Simulation summary

W3TaS7Te (P3m1), neutral S_i, relative to the pure elements, supercell of 36 atoms by r²SCAN+SOC (remark: doubtful: it includes the strain energy of another functional's geometry) → defect formation enthalpy ΔH_f 0.2 eV